Relaxed structures from a DFT study of an Al vacancy near the interface of pseudomorphic Al0.25Ga0.75N on GaN(0001)

They can include metastable forms and reference structures, such as a clean host or a free molecule. Learned potentials proposed many of the starting structures, and made any amorphous part.

A periodic cell (Al19Ga140N160, charge +3), relaxed in r2SCAN:
319
Lattice="12.7344 0 0 0 11.0283 0 0 0 25.7721" pbc="T T T"
N 3.183 1.849 0.665
N 9.544 1.849 0.665
N 12.731 1.85 0.718
N 6.364 1.852 0.713
N 1.588 4.603 0.715
N 4.775 4.603 0.713
N 7.952 4.603 0.713
N 11.139 4.603 0.715
N 3.182 7.364 0.717
N 6.364 7.363 0.669
N 9.546 7.364 0.717
N 12.731 7.362 0.673
N 1.59 10.119 0.72
N 4.77 10.123 0.716
N 7.957 10.123 0.715
N 11.137 10.119 0.72
Ga 1.595 0.933 1.346
Ga 4.766 0.934 1.348
Ga 7.96 0.934 1.348
Ga 11.132 0.933 1.346
Ga 3.181 3.679 1.346
Ga 9.546 3.679 1.345
Ga 1.583 6.445 1.346
Ga 4.777 6.445 1.346
Ga 7.949 6.445 1.346
Ga 11.144 6.446 1.346
Ga 6.364 9.196 1.345
Ga 12.731 9.193 1.349
Ga 6.363 3.686 1.36
Ga 12.731 3.686 1.357
Ga 3.181 9.2 1.358
Ga 9.546 9.2 1.358
N 1.591 0.926 3.3
N 4.771 0.926 3.302
N 7.956 0.926 3.302
N 11.136 0.926 3.3
N 3.181 3.679 3.3
N 6.363 3.68 3.309
N 9.546 3.679 3.3
N 12.731 3.681 3.306
N 1.586 6.439 3.3
N 4.774 6.438 3.3
N 7.953 6.438 3.3
N 11.14 6.439 3.3
N 3.181 9.195 3.308
N 6.363 9.194 3.3
N 9.546 9.195 3.308
N 12.73 9.193 3.302
Ga 3.18 1.843 3.939
Ga 6.364 1.841 3.938
Ga 9.547 1.843 3.939
Ga 12.731 1.842 3.934
Ga 1.588 4.6 3.934
Ga 4.771 4.6 3.936
Ga 7.956 4.6 3.936
Ga 11.139 4.6 3.934
Ga 3.179 7.355 3.934
Ga 6.364 7.356 3.936
Ga 9.548 7.355 3.933
Ga 12.731 7.356 3.939
Ga 1.587 10.114 3.934
Ga 4.772 10.114 3.936
Ga 7.954 10.114 3.936
Ga 11.14 10.114 3.934
N 3.18 1.837 5.9
N 6.364 1.836 5.902
N 9.547 1.837 5.9
N 12.731 1.838 5.895
N 1.588 4.595 5.894
N 4.772 4.594 5.898
N 7.955 4.594 5.898
N 11.14 4.595 5.894
N 3.179 7.35 5.894
N 9.548 7.35 5.894
N 6.364 7.351 5.894
N 12.731 7.35 5.898
N 1.587 10.109 5.894
N 4.772 10.109 5.899
N 7.955 10.109 5.899
N 11.14 10.109 5.894
Ga 1.586 0.917 6.52
Ga 4.771 0.917 6.523
Ga 7.956 0.917 6.523
Ga 11.141 0.917 6.52
Ga 3.177 3.676 6.519
Ga 6.364 3.675 6.523
Ga 9.55 3.677 6.519
Ga 12.731 3.676 6.523
Ga 1.588 6.431 6.523
Ga 4.771 6.434 6.519
Ga 7.956 6.434 6.519
Ga 11.139 6.431 6.523
Ga 3.177 9.187 6.519
Ga 6.364 9.187 6.519
Ga 9.55 9.187 6.518
Ga 12.731 9.188 6.521
N 1.586 0.912 8.487
N 4.77 0.912 8.5
N 7.957 0.912 8.5
N 11.141 0.913 8.487
N 3.177 3.672 8.486
N 6.364 3.669 8.502
N 9.55 3.672 8.485
N 12.731 3.671 8.493
N 1.588 6.425 8.49
N 4.772 6.429 8.486
N 7.955 6.429 8.485
N 11.139 6.425 8.489
N 3.176 9.18 8.487
N 6.364 9.178 8.487
N 9.551 9.18 8.487
N 12.731 9.183 8.486
Ga 3.17 1.838 9.098
Ga 6.364 1.828 9.101
Ga 9.557 1.838 9.098
Ga 12.731 1.833 9.109
Ga 1.587 4.59 9.114
Ga 4.763 4.595 9.097
Ga 7.965 4.595 9.097
Ga 11.14 4.59 9.114
Ga 3.179 7.341 9.111
Ga 6.364 7.339 9.11
Ga 9.549 7.341 9.111
Ga 12.731 7.345 9.107
Ga 1.585 10.102 9.106
Ga 4.769 10.091 9.094
Ga 7.958 10.091 9.094
Ga 11.142 10.102 9.106
N 3.169 1.839 11.077
N 6.364 1.819 11.12
N 9.559 1.839 11.077
N 12.731 1.829 11.081
N 1.594 4.583 11.09
N 4.763 4.592 11.073
N 7.965 4.592 11.073
N 11.133 4.583 11.09
N 3.183 7.33 11.085
N 6.364 7.331 11.085
N 9.545 7.33 11.085
N 12.731 7.34 11.074
N 1.587 10.1 11.078
N 4.769 10.082 11.071
N 7.958 10.083 11.071
N 11.141 10.1 11.078
Ga 4.731 0.883 11.633
Ga 7.996 0.884 11.633
Ga 6.364 3.702 11.624
Ga 1.58 0.906 11.697
Ga 11.147 0.906 11.697
Ga 3.184 3.675 11.714
Ga 9.544 3.675 11.714
Ga 12.731 3.669 11.698
Ga 1.583 6.422 11.705
Ga 4.771 6.421 11.716
Ga 7.957 6.421 11.716
Ga 11.144 6.422 11.705
Ga 3.169 9.167 11.686
Ga 6.364 9.168 11.688
Ga 9.559 9.167 11.686
Ga 12.731 9.175 11.699
N 6.364 3.653 13.626
N 9.548 9.165 13.65
N 1.624 0.927 13.673
N 4.726 0.904 13.67
N 8.002 0.905 13.669
N 11.104 0.927 13.673
N 3.215 3.641 13.713
N 9.513 3.642 13.713
N 12.731 3.672 13.663
N 1.559 6.436 13.678
N 4.814 6.41 13.709
N 7.914 6.41 13.708
N 11.169 6.437 13.677
N 6.364 9.138 13.666
N 12.731 9.142 13.673
N 3.179 9.164 13.65
Ga 6.364 1.801 13.837
Al 3.172 1.835 14.251
Al 9.556 1.835 14.251
Ga 12.731 1.831 14.263
Ga 1.596 4.589 14.287
Ga 4.824 4.562 14.321
Ga 7.904 4.562 14.321
Ga 11.132 4.59 14.287
Ga 3.18 7.321 14.28
Al 6.364 7.341 14.276
Ga 9.548 7.322 14.28
Al 12.731 7.338 14.27
Ga 1.585 10.093 14.272
Ga 4.768 10.067 14.252
Ga 7.96 10.068 14.252
Ga 11.142 10.093 14.272
N 3.185 1.849 16.152
N 9.542 1.849 16.152
N 12.73 1.88 16.228
N 3.204 7.34 16.244
N 9.524 7.341 16.244
N 12.731 7.332 16.17
N 6.364 7.397 16.17
N 1.625 10.082 16.238
N 4.739 10.067 16.223
N 7.988 10.068 16.223
N 11.102 10.082 16.238
N 1.613 4.557 16.253
N 11.115 4.558 16.252
N 5.073 4.537 16.373
N 7.655 4.538 16.372
Al 12.731 3.68 16.845
Al 3.153 9.134 16.844
Al 9.574 9.135 16.844
Ga 4.458 0.743 16.944
Ga 8.268 0.744 16.943
Ga 1.545 0.909 16.852
Ga 11.182 0.909 16.852
Ga 3.243 3.655 16.885
Ga 9.484 3.656 16.884
N 6.364 3.822 16.902
Ga 1.585 6.421 16.859
Ga 11.142 6.422 16.859
Ga 4.831 6.469 16.888
Ga 7.897 6.47 16.887
Ga 6.364 9.192 16.874
Ga 12.731 9.164 16.851
N 6.364 3.793 18.456
N 12.731 3.693 18.727
N 3.184 9.216 18.725
N 9.543 9.216 18.725
N 1.625 0.958 18.792
N 4.738 0.965 18.779
N 7.989 0.965 18.779
N 11.101 0.958 18.792
N 3.192 3.659 18.805
N 9.536 3.66 18.805
N 1.557 6.47 18.804
N 4.807 6.506 18.816
N 7.92 6.506 18.816
N 11.17 6.47 18.803
N 6.364 9.184 18.808
N 12.73 9.168 18.799
Ga 6.364 1.911 19.308
Al 3.158 1.875 19.436
Al 9.569 1.875 19.436
Ga 12.731 1.868 19.427
Ga 1.574 4.616 19.423
Ga 11.153 4.616 19.423
Ga 4.763 4.655 19.376
Ga 7.965 4.655 19.376
Ga 3.166 7.385 19.434
Al 6.364 7.387 19.445
Ga 9.561 7.386 19.434
Al 12.731 7.369 19.421
Ga 1.589 10.121 19.425
Ga 4.767 10.098 19.45
Ga 7.96 10.099 19.449
Ga 11.138 10.121 19.424
N 3.179 1.857 21.294
N 6.364 1.926 21.263
N 9.548 1.857 21.294
N 4.819 4.595 21.315
N 7.908 4.595 21.315
N 6.364 7.383 21.309
N 12.731 7.37 21.297
N 12.731 1.892 21.364
N 1.557 4.593 21.363
N 11.17 4.593 21.362
N 3.18 7.412 21.37
N 9.547 7.412 21.37
N 1.622 10.109 21.364
N 4.74 10.118 21.371
N 7.987 10.118 21.37
N 11.105 10.109 21.364
Ga 1.592 0.937 21.992
Ga 11.135 0.937 21.992
Ga 4.772 0.957 21.967
Ga 7.955 0.958 21.967
Ga 3.184 3.692 21.975
Al 6.363 3.702 21.961
Ga 9.543 3.692 21.975
Al 12.731 3.693 21.986
Ga 1.579 6.456 21.99
Ga 4.78 6.459 21.982
Ga 7.948 6.458 21.982
Ga 11.148 6.456 21.99
Al 3.175 9.211 21.994
Ga 6.363 9.206 22.004
Al 9.551 9.211 21.994
Ga 12.731 9.198 21.989
N 6.363 3.69 23.842
N 1.624 0.955 23.931
N 4.746 0.961 23.909
N 7.981 0.962 23.909
N 11.103 0.955 23.93
N 3.185 3.654 23.916
N 9.542 3.654 23.916
N 12.73 3.691 23.866
N 1.554 6.468 23.931
N 4.807 6.464 23.922
N 7.92 6.464 23.922
N 11.173 6.469 23.931
N 3.182 9.208 23.871
N 6.363 9.168 23.936
N 9.545 9.208 23.871
N 12.73 9.166 23.931
Al 3.184 1.856 24.544
Ga 6.364 1.863 24.544
Al 9.544 1.856 24.544
Ga 12.731 1.859 24.547
Ga 1.585 4.607 24.543
Ga 4.778 4.606 24.541
Ga 7.949 4.606 24.541
Ga 11.142 4.607 24.543
Ga 3.181 7.371 24.545
Ga 9.546 7.371 24.545
Ga 1.592 10.122 24.549
Ga 4.767 10.128 24.545
Ga 7.96 10.128 24.545
Ga 11.135 10.122 24.549
Al 6.364 7.364 24.55
Al 12.731 7.367 24.554

A periodic cell (Al19Ga140N160, charge +2, net moment 1 μB), relaxed in r2SCAN:
319
Lattice="12.7344 0 0 0 11.0283 0 0 0 25.7721" pbc="T T T"
N 3.175 1.832 0.664
N 6.357 1.836 0.707
N 9.538 1.835 0.658
N 12.723 1.834 0.711
N 1.581 4.587 0.71
N 4.769 4.587 0.707
N 7.946 4.588 0.705
N 11.131 4.588 0.706
N 3.177 7.346 0.71
N 6.359 7.344 0.658
N 9.539 7.348 0.704
N 12.724 7.346 0.665
N 1.584 10.101 0.715
N 4.766 10.103 0.71
N 7.951 10.105 0.705
N 11.13 10.103 0.71
Ga 1.588 0.917 1.342
Ga 4.761 0.917 1.343
Ga 7.955 0.917 1.34
Ga 11.126 0.918 1.34
Ga 3.175 3.664 1.342
Ga 9.54 3.665 1.341
Ga 1.578 6.43 1.341
Ga 4.773 6.43 1.342
Ga 7.944 6.43 1.341
Ga 11.137 6.431 1.34
Ga 6.359 9.178 1.339
Ga 12.724 9.178 1.343
Ga 6.358 3.67 1.355
Ga 12.724 3.671 1.352
Ga 3.176 9.184 1.355
Ga 9.54 9.185 1.351
N 1.591 0.919 3.297
N 4.771 0.918 3.297
N 7.957 0.918 3.295
N 11.136 0.919 3.295
N 3.182 3.672 3.296
N 6.364 3.674 3.304
N 9.546 3.672 3.295
N 12.731 3.675 3.303
N 1.588 6.432 3.296
N 4.775 6.431 3.296
N 7.954 6.432 3.295
N 11.14 6.432 3.294
N 3.182 9.188 3.305
N 6.364 9.185 3.295
N 9.546 9.188 3.301
N 12.731 9.186 3.297
Ga 3.182 1.836 3.94
Ga 6.364 1.835 3.937
Ga 9.547 1.836 3.938
Ga 12.732 1.835 3.934
Ga 1.591 4.594 3.935
Ga 4.772 4.594 3.937
Ga 7.957 4.594 3.936
Ga 11.139 4.594 3.934
Ga 3.182 7.349 3.936
Ga 6.365 7.351 3.939
Ga 9.548 7.35 3.934
Ga 12.732 7.35 3.937
Ga 1.589 10.108 3.935
Ga 4.775 10.108 3.937
Ga 7.955 10.108 3.935
Ga 11.14 10.108 3.933
N 0.004 1.839 5.893
N 3.189 1.84 5.898
N 6.37 1.84 5.896
N 9.553 1.84 5.895
N 1.599 4.596 5.894
N 4.78 4.597 5.896
N 7.963 4.598 5.895
N 11.147 4.597 5.892
N 0.006 7.353 5.894
N 3.19 7.353 5.895
N 6.37 7.355 5.897
N 9.554 7.355 5.892
N 1.597 10.111 5.894
N 4.78 10.112 5.897
N 7.96 10.112 5.895
N 11.146 10.112 5.892
Ga 1.597 0.921 6.527
Ga 4.78 0.921 6.531
Ga 7.961 0.922 6.529
Ga 11.146 0.922 6.525
Ga 0.006 3.678 6.525
Ga 3.19 3.678 6.53
Ga 6.372 3.678 6.528
Ga 9.556 3.678 6.525
Ga 1.598 6.434 6.527
Ga 4.78 6.434 6.53
Ga 7.963 6.437 6.526
Ga 11.147 6.436 6.523
Ga 0.004 9.193 6.523
Ga 3.189 9.191 6.529
Ga 6.371 9.193 6.531
Ga 9.554 9.194 6.525
N 1.604 0.924 8.491
N 4.787 0.925 8.497
N 7.964 0.927 8.493
N 11.149 0.927 8.487
N 0.015 3.682 8.489
N 3.199 3.68 8.495
N 6.379 3.682 8.495
N 9.563 3.681 8.487
N 1.607 6.437 8.49
N 4.788 6.434 8.495
N 7.969 6.442 8.489
N 11.153 6.44 8.484
N 0.01 9.197 8.484
N 3.196 9.193 8.495
N 6.375 9.195 8.497
N 9.557 9.2 8.49
Ga 0.01 1.842 9.113
Ga 3.194 1.843 9.122
Ga 6.376 1.846 9.124
Ga 9.558 1.844 9.117
Ga 1.609 4.6 9.118
Ga 4.789 4.599 9.124
Ga 7.975 4.604 9.109
Ga 11.156 4.603 9.11
Ga 0.014 7.359 9.108
Ga 3.198 7.354 9.122
Ga 6.377 7.357 9.12
Ga 9.563 7.361 9.111
Ga 1.602 10.113 9.115
Ga 4.786 10.117 9.125
Ga 7.966 10.119 9.121
Ga 11.154 10.117 9.112
N 0.013 1.842 11.078
N 3.2 1.845 11.093
N 9.555 1.85 11.087
N 6.378 1.858 11.102
N 1.623 4.6 11.088
N 4.803 4.596 11.102
N 7.988 4.613 11.077
N 11.163 4.607 11.077
N 0.023 7.361 11.069
N 3.211 7.351 11.094
N 6.381 7.356 11.092
N 9.569 7.367 11.078
N 1.607 10.114 11.081
N 4.792 10.125 11.097
N 7.964 10.13 11.092
N 11.158 10.123 11.077
Ga 1.602 0.922 11.706
Ga 4.79 0.933 11.723
Ga 7.964 0.937 11.722
Ga 11.152 0.93 11.705
Ga 0.023 3.682 11.689
Ga 3.209 3.68 11.721
Ga 6.412 3.7 11.703
Ga 9.574 3.692 11.7
Ga 1.608 6.441 11.707
Ga 4.796 6.429 11.725
Ga 7.984 6.446 11.703
Ga 11.166 6.449 11.696
Ga 0.012 9.197 11.703
Ga 3.198 9.194 11.703
Ga 6.381 9.196 11.714
Ga 9.564 9.209 11.693
N 0.037 3.683 13.645
N 9.555 9.227 13.65
N 1.631 0.936 13.674
N 4.774 0.962 13.72
N 7.967 0.976 13.721
N 11.11 0.958 13.676
N 3.235 3.643 13.717
N 6.463 3.728 13.699
N 9.589 3.666 13.677
N 4.837 6.413 13.725
N 1.587 6.456 13.678
N 7.967 6.474 13.679
N 11.2 6.473 13.662
N 0.008 9.167 13.671
N 3.205 9.185 13.664
N 6.38 9.154 13.689
Ga 0.007 1.845 14.275
Al 3.18 1.83 14.28
Ga 6.365 1.918 14.296
Al 9.556 1.866 14.265
Ga 1.621 4.603 14.279
Ga 4.85 4.552 14.296
Ga 11.191 4.621 14.263
Ga 8.056 4.652 14.348
Ga 3.21 7.34 14.288
Al 6.396 7.349 14.27
Al 0.025 7.366 14.264
Ga 9.591 7.391 14.265
Ga 1.603 10.105 14.28
Ga 4.793 10.111 14.284
Ga 7.96 10.133 14.285
Ga 11.154 10.131 14.279
N 3.135 1.798 16.174
N 9.505 1.916 16.162
N 12.719 1.877 16.236
N 1.589 4.569 16.243
N 11.207 4.609 16.221
N 6.418 7.3 16.168
N 0.032 7.36 16.16
N 9.582 7.433 16.223
N 1.633 10.061 16.241
N 4.761 10.082 16.248
N 11.104 10.123 16.239
N 3.25 7.317 16.254
N 7.958 10.169 16.251
N 6.213 2.141 16.397
N 4.972 4.308 16.398
Ga 11.115 0.954 16.842
Al 12.733 3.675 16.837
Ga 9.526 3.784 16.763
Ga 8.042 6.372 16.766
Ga 11.176 6.465 16.829
Al 3.191 9.152 16.842
Al 9.542 9.23 16.836
Ga 12.725 9.187 16.844
Ga 1.547 0.882 16.853
Ga 4.663 0.88 16.887
Ga 7.969 1.002 16.884
Ga 3.114 3.582 16.887
Ga 1.601 6.429 16.853
Ga 4.862 6.406 16.887
Ga 6.385 9.172 16.853
N 5.971 3.441 17.001
N 6.196 3.572 18.407
N 9.507 3.64 18.727
N 12.703 3.665 18.723
N 7.909 6.42 18.73
N 3.165 9.162 18.727
N 9.527 9.188 18.721
N 1.587 0.915 18.802
N 4.686 0.896 18.812
N 7.96 0.938 18.802
N 11.075 0.94 18.79
N 3.127 3.601 18.812
N 1.543 6.438 18.801
N 4.8 6.423 18.806
N 11.162 6.45 18.782
N 6.354 9.129 18.796
N 12.711 9.145 18.796
Ga 7.965 4.601 19.335
Al 3.131 1.803 19.436
Ga 6.314 1.767 19.38
Al 9.528 1.841 19.393
Ga 12.703 1.834 19.415
Ga 1.535 4.586 19.425
Ga 4.691 4.581 19.381
Ga 11.127 4.595 19.39
Ga 3.157 7.343 19.419
Al 6.363 7.331 19.396
Al 12.718 7.348 19.408
Ga 9.545 7.354 19.388
Ga 1.574 10.084 19.416
Ga 4.744 10.057 19.424
Ga 7.949 10.087 19.413
Ga 11.118 10.103 19.407
N 3.155 1.819 21.304
N 9.527 1.835 21.27
N 6.337 1.876 21.311
N 4.793 4.55 21.312
N 7.875 4.549 21.276
N 11.144 4.565 21.339
N 6.354 7.337 21.273
N 12.715 7.341 21.289
N 9.525 7.375 21.337
N 12.71 1.865 21.36
N 1.534 4.564 21.365
N 3.17 7.372 21.361
N 1.607 10.073 21.364
N 4.726 10.072 21.364
N 7.971 10.085 21.355
N 11.088 10.081 21.355
Ga 1.567 0.904 21.986
Ga 4.742 0.907 21.974
Ga 7.946 0.918 21.96
Ga 11.112 0.913 21.972
Ga 3.156 3.65 21.974
Al 6.339 3.66 21.957
Ga 9.523 3.657 21.954
Al 12.705 3.664 21.974
Ga 1.563 6.427 21.981
Ga 4.77 6.422 21.963
Ga 7.931 6.421 21.954
Ga 11.129 6.427 21.967
Al 3.164 9.174 21.982
Ga 6.352 9.167 21.976
Al 9.531 9.179 21.968
Ga 12.713 9.171 21.977
N 6.351 3.666 23.838
N 1.608 0.929 23.929
N 4.729 0.93 23.917
N 7.973 0.934 23.906
N 11.087 0.932 23.919
N 3.17 3.628 23.917
N 9.526 3.631 23.901
N 12.714 3.668 23.858
N 1.542 6.445 23.925
N 4.798 6.437 23.909
N 7.909 6.435 23.9
N 11.16 6.445 23.915
N 6.353 9.137 23.919
N 12.717 9.142 23.924
N 3.169 9.179 23.865
N 9.533 9.179 23.853
Al 3.168 1.829 24.542
Ga 6.352 1.835 24.534
Al 9.532 1.832 24.535
Ga 12.715 1.835 24.538
Ga 1.57 4.584 24.536
Ga 4.765 4.582 24.535
Ga 7.936 4.582 24.532
Ga 11.127 4.586 24.531
Ga 3.171 7.345 24.536
Al 6.354 7.338 24.536
Ga 9.534 7.346 24.529
Al 12.718 7.344 24.543
Ga 1.58 10.096 24.541
Ga 4.758 10.096 24.537
Ga 7.949 10.099 24.53
Ga 11.121 10.098 24.535

A periodic cell (Al19Ga140N160, charge +1, net moment 2 μB), relaxed in r2SCAN:
319
Lattice="12.7344 0 0 0 11.0283 0 0 0 25.7721" pbc="T T T"
N 3.182 1.829 0.664
N 6.365 1.83 0.709
N 9.547 1.829 0.663
N 12.731 1.83 0.712
N 1.588 4.582 0.707
N 4.776 4.582 0.707
N 7.953 4.582 0.707
N 11.139 4.583 0.707
N 3.184 7.341 0.707
N 6.365 7.338 0.659
N 9.546 7.341 0.707
N 12.731 7.341 0.665
N 1.591 10.097 0.714
N 4.772 10.096 0.713
N 7.958 10.097 0.71
N 11.137 10.097 0.712
Ga 1.595 0.913 1.341
Ga 4.768 0.912 1.34
Ga 7.962 0.912 1.34
Ga 11.134 0.912 1.341
Ga 3.181 3.66 1.34
Ga 9.547 3.66 1.34
Ga 1.585 6.425 1.338
Ga 4.779 6.425 1.34
Ga 7.95 6.425 1.34
Ga 11.144 6.426 1.338
Ga 6.365 9.171 1.339
Ga 12.731 9.174 1.341
Ga 6.364 3.665 1.353
Ga 12.731 3.667 1.35
Ga 3.182 9.178 1.352
Ga 9.547 9.179 1.351
N 1.593 0.919 3.296
N 4.773 0.918 3.295
N 7.959 0.918 3.295
N 11.138 0.919 3.296
N 3.183 3.672 3.295
N 6.366 3.674 3.303
N 9.549 3.672 3.295
N 12.733 3.675 3.302
N 1.59 6.432 3.293
N 4.777 6.432 3.295
N 7.955 6.432 3.295
N 11.142 6.432 3.294
N 3.183 9.188 3.303
N 6.367 9.185 3.295
N 9.549 9.188 3.302
N 12.733 9.187 3.296
Ga 3.184 1.837 3.939
Ga 6.366 1.836 3.936
Ga 9.549 1.837 3.939
Ga 12.733 1.836 3.934
Ga 1.592 4.594 3.934
Ga 4.774 4.595 3.936
Ga 7.959 4.594 3.936
Ga 11.14 4.595 3.934
Ga -0.001 7.351 3.936
Ga 3.184 7.35 3.934
Ga 6.366 7.351 3.94
Ga 9.549 7.35 3.935
Ga 1.591 10.109 3.934
Ga 4.776 10.109 3.935
Ga 7.957 10.109 3.936
Ga 11.142 10.109 3.935
N 0 1.845 5.891
N 3.186 1.846 5.895
N 6.368 1.846 5.894
N 9.549 1.846 5.895
N 1.594 4.601 5.891
N 4.777 4.603 5.893
N 7.96 4.603 5.893
N 11.142 4.602 5.891
N 0 7.36 5.891
N 3.186 7.36 5.891
N 6.368 7.361 5.896
N 9.551 7.361 5.892
N 1.593 10.117 5.891
N 4.778 10.119 5.893
N 7.958 10.119 5.894
N 11.142 10.118 5.892
Ga 1.593 0.928 6.527
Ga 4.779 0.928 6.532
Ga 7.958 0.929 6.534
Ga 11.142 0.928 6.529
Ga 0.001 3.684 6.525
Ga 3.186 3.684 6.531
Ga 6.368 3.684 6.531
Ga 9.551 3.684 6.53
Ga 1.593 6.441 6.524
Ga 4.777 6.44 6.53
Ga 7.96 6.441 6.529
Ga 11.143 6.441 6.526
Ga 0.001 9.2 6.524
Ga 3.186 9.2 6.527
Ga 6.368 9.201 6.531
Ga 9.55 9.2 6.529
N 1.595 0.936 8.485
N 4.783 0.939 8.492
N 7.957 0.94 8.495
N 11.14 0.938 8.488
N 0.002 3.692 8.485
N 3.19 3.692 8.491
N 6.371 3.693 8.492
N 9.551 3.692 8.49
N 4.779 6.448 8.49
N 7.962 6.449 8.487
N 11.144 6.45 8.483
N 1.595 6.45 8.48
N 0.001 9.208 8.482
N 3.189 9.21 8.488
N 6.37 9.21 8.491
N 9.549 9.21 8.49
Ga 0.002 1.853 9.117
Ga 3.188 1.852 9.122
Ga 6.369 1.861 9.136
Ga 9.55 1.856 9.128
Ga 1.596 4.614 9.113
Ga 4.781 4.611 9.129
Ga 7.962 4.613 9.123
Ga 11.143 4.613 9.117
Ga 0.004 7.37 9.111
Ga 3.186 7.37 9.114
Ga 6.372 7.372 9.117
Ga 9.553 7.37 9.118
Ga 1.593 10.127 9.117
Ga 4.78 10.132 9.128
Ga 7.959 10.133 9.128
Ga 11.146 10.128 9.118
N 0.002 1.856 11.076
N 3.193 1.855 11.082
N 6.37 1.879 11.108
N 9.545 1.864 11.093
N 1.599 4.62 11.071
N 4.787 4.617 11.097
N 7.965 4.623 11.087
N 11.141 4.62 11.078
N 0.006 7.377 11.067
N 3.188 7.379 11.072
N 6.377 7.381 11.075
N 9.555 7.379 11.079
N 1.593 10.134 11.076
N 4.785 10.147 11.094
N 7.957 10.149 11.094
N 11.148 10.137 11.078
Ga 1.596 0.942 11.711
Ga 11.142 0.945 11.714
Ga 4.786 0.955 11.74
Ga 7.952 0.956 11.742
Ga 0.005 3.699 11.692
Ga 3.184 3.695 11.707
Ga 6.386 3.717 11.742
Ga 9.552 3.706 11.72
Ga 1.596 6.458 11.706
Ga 4.78 6.467 11.703
Ga 7.966 6.459 11.712
Ga 11.152 6.461 11.703
Ga 0.003 9.213 11.708
Ga 3.187 9.219 11.701
Ga 6.372 9.215 11.718
Ga 9.553 9.222 11.7
N 0.007 3.699 13.64
N 1.626 0.961 13.675
N 4.776 0.99 13.732
N 7.959 0.992 13.733
N 11.103 0.969 13.68
N 3.185 3.657 13.662
N 9.555 3.679 13.693
N 6.409 3.753 13.74
N 1.57 6.477 13.669
N 4.812 6.494 13.656
N 7.945 6.488 13.68
N 11.184 6.484 13.664
N 0.001 9.184 13.672
N 3.192 9.228 13.652
N 6.373 9.185 13.685
N 9.548 9.235 13.652
Ga 0 1.864 14.279
Al 3.181 1.865 14.282
Al 9.547 1.874 14.283
Ga 1.596 4.618 14.279
Ga 4.767 4.64 14.269
Ga 11.164 4.63 14.272
Al 0.01 7.381 14.266
Ga 3.19 7.383 14.28
Al 6.372 7.377 14.263
Ga 9.571 7.396 14.273
Ga 1.593 10.134 14.286
Ga 4.784 10.139 14.294
Ga 7.956 10.145 14.296
Ga 11.146 10.14 14.286
Ga 6.366 1.94 14.365
Ga 8.012 4.666 14.392
N 3.171 1.839 16.179
N 9.524 1.896 16.179
N 12.723 1.888 16.238
N 1.521 4.59 16.236
N 11.183 4.606 16.227
N 4.539 4.732 16.157
N 6.397 7.332 16.16
N 0.007 7.376 16.161
N 3.177 7.425 16.237
N 9.566 7.415 16.229
N 1.619 10.109 16.245
N 11.102 10.12 16.246
N 4.761 10.102 16.256
N 7.982 10.131 16.257
N 6.355 2 16.496
Ga 11.132 0.949 16.85
Ga 3.126 3.661 16.848
Al 12.717 3.684 16.841
Ga 9.523 3.76 16.781
Ga 1.588 6.448 16.835
Ga 8.001 6.363 16.762
Ga 4.782 6.482 16.844
Ga 11.164 6.461 16.831
Al 3.174 9.204 16.845
Al 9.55 9.204 16.842
Ga 12.73 9.2 16.845
Ga 1.573 0.927 16.852
Ga 4.699 0.903 16.906
Ga 8.011 0.936 16.916
Ga 6.385 9.175 16.855
N 6.183 3.281 17.115
N 6.337 3.449 18.518
N 9.535 3.616 18.744
N 12.72 3.657 18.73
N 7.913 6.382 18.733
N 3.174 9.16 18.735
N 9.548 9.155 18.73
N 1.611 0.918 18.806
N 4.71 0.879 18.838
N 8.011 0.88 18.844
N 11.103 0.922 18.801
N 3.159 3.599 18.794
N 1.554 6.432 18.794
N 4.812 6.414 18.79
N 11.175 6.435 18.787
N 6.368 9.114 18.804
N 12.728 9.138 18.8
Ga 4.749 4.55 19.336
Ga 7.959 4.543 19.339
Ga 6.361 1.698 19.438
Al 3.161 1.806 19.427
Al 9.555 1.817 19.409
Ga 12.726 1.828 19.415
Ga 1.568 4.577 19.408
Ga 11.141 4.58 19.392
Ga 3.174 7.329 19.407
Al 6.37 7.308 19.384
Ga 9.548 7.319 19.386
Al 12.731 7.337 19.403
Ga 4.757 10.044 19.428
Ga 7.973 10.046 19.429
Ga 1.589 10.084 19.415
Ga 11.132 10.085 19.41
N 3.175 1.809 21.305
N 9.548 1.819 21.29
N 4.82 4.531 21.297
N 7.897 4.529 21.294
N 11.161 4.552 21.347
N 6.37 7.319 21.27
N 12.729 7.33 21.29
N 9.537 7.356 21.342
N 6.361 1.838 21.36
N 12.728 1.853 21.366
N 1.553 4.553 21.359
N 3.183 7.359 21.358
N 1.621 10.065 21.368
N 4.74 10.054 21.374
N 7.987 10.057 21.374
N 11.101 10.066 21.363
Ga 4.784 6.4 21.947
Ga 1.587 0.897 21.982
Ga 4.754 0.887 21.983
Ga 7.971 0.891 21.978
Ga 11.132 0.899 21.976
Ga 3.18 3.644 21.959
Al 6.357 3.639 21.96
Ga 9.539 3.645 21.959
Al 12.725 3.654 21.97
Ga 1.579 6.414 21.972
Ga 7.943 6.399 21.951
Ga 11.143 6.413 21.964
Ga 6.364 9.146 21.977
Al 3.177 9.159 21.979
Al 9.547 9.157 21.973
Ga 12.728 9.159 21.975
N 6.362 3.654 23.846
N 1.621 0.921 23.931
N 4.737 0.917 23.928
N 7.99 0.918 23.924
N 11.101 0.92 23.926
N 3.183 3.62 23.912
N 9.54 3.62 23.91
N 12.727 3.659 23.859
N 1.552 6.435 23.923
N 4.808 6.426 23.904
N 7.92 6.424 23.904
N 11.172 6.434 23.917
N 6.364 9.124 23.926
N 12.729 9.132 23.926
N 3.179 9.168 23.866
N 9.547 9.166 23.86
Al 3.179 1.822 24.541
Ga 6.363 1.823 24.533
Al 9.546 1.822 24.54
Ga 12.729 1.826 24.535
Ga 1.584 4.575 24.529
Ga 4.776 4.573 24.53
Ga 7.948 4.572 24.531
Ga 11.14 4.576 24.529
Ga 3.183 7.333 24.529
Al 6.364 7.326 24.533
Ga 9.545 7.333 24.529
Al 12.73 7.335 24.54
Ga 1.591 10.088 24.538
Ga 4.768 10.083 24.537
Ga 7.96 10.084 24.534
Ga 11.133 10.088 24.535
